{"formula": "YSc2N3", "sg": "Immm", "case": "at 8 GPa", "xc": "r²SCAN", "lowest zone-center optical phonon frequency (negative if imaginary) [cm^-1]": 197.8}
{"formula": "In2 N5 Sc3", "sg": "R-3m, #166", "case": "-0.75% (0001) biaxial strain", "xc": "MACE-MPA-0+D3(BJ) (machine-learned potential)", "lowest zone-center optical phonon frequency (negative if imaginary) [cm^-1]": 80.85}
{"formula": "As1 Fe1 Pt1", "sg": "P-62m, #189", "xc": "SevenNet-l3i5 (machine-learned potential)", "lowest zone-center optical phonon frequency (negative if imaginary) [cm^-1]": -63.87}
{"formula": "H1 S2 Ti1", "sg": "Cmcm, #63", "xc": "PET-OMat-S (machine-learned potential)", "lowest zone-center optical phonon frequency (negative if imaginary) [cm^-1]": -702.2}
{"formula": "α-LiGaO2", "case": "[0001] axis strained uniaxially by -0.5%", "xc": "GGA-PBEsol", "lowest zone-center optical phonon frequency (negative if imaginary) [cm^-1]": 218.8}
{"formula": "WMo2", "sg": "P-3m1", "case": "+0.5% biaxial strain in the (0001) plane", "xc": "r²SCAN", "lowest zone-center optical phonon frequency (negative if imaginary) [cm^-1]": 179.0}
{"formula": "C1 Nb1 Si1 W1", "sg": "R3m, #160", "xc": "SevenNet-l3i5 (machine-learned potential)", "lowest zone-center optical phonon frequency (negative if imaginary) [cm^-1]": 129.6}
{"formula": "Ba4Y2ScAlSe10", "sg": "Cm", "xc": "PET-OMat-S (machine-learned potential)", "lowest zone-center optical phonon frequency (negative if imaginary) [cm^-1]": 32.50}
{"formula": "Hf3 N5 Zr2", "sg": "R-3m, #166", "xc": "SevenNet-0 (machine-learned potential)", "lowest zone-center optical phonon frequency (negative if imaginary) [cm^-1]": 66.55}
{"formula": "Al4SbAs3", "sg": "P-43m", "case": "-0.75% biaxial strain in the (001) plane", "xc": "r²SCAN", "lowest zone-center optical phonon frequency (negative if imaginary) [cm^-1]": 89.97}
{"formula": "Cu1 O1", "sg": "P42/mmc, #131", "case": "+1.5% shear deformation between [110] and [001]", "xc": "GGA-PBE", "lowest zone-center optical phonon frequency (negative if imaginary) [cm^-1]": 172.5}
{"formula": "YPt3B", "sg": "R-3m", "xc": "PET-OMat-S (machine-learned potential)", "lowest zone-center optical phonon frequency (negative if imaginary) [cm^-1]": -135.3}
{"formula": "As1 Ca2 Cl1", "sg": "P3m1, #156", "case": "(0001)-plane biaxial strain: +3%, cell clamped out of plane", "xc": "GGA-PBEsol", "lowest zone-center optical phonon frequency (negative if imaginary) [cm^-1]": 79.23, "average ε_∞": 5.047}
{"formula": "Al1 As3 Ga2", "sg": "Imm2, #44", "case": "(001)-plane biaxial strain: +2%, cell clamped out of plane", "xc": "GGA-PBEsol", "lowest zone-center optical phonon frequency (negative if imaginary) [cm^-1]": 76.53}
{"formula": "Mg2SnSiN4", "sg": "I-4", "xc": "PET-OMat-S+D3(BJ) (machine-learned potential)", "lowest zone-center optical phonon frequency (negative if imaginary) [cm^-1]": 222.7}
{"formula": "cubic K3Sb", "xc": "GGA-PBEsol", "lowest zone-center optical phonon frequency (negative if imaginary) [cm^-1]": 61.95}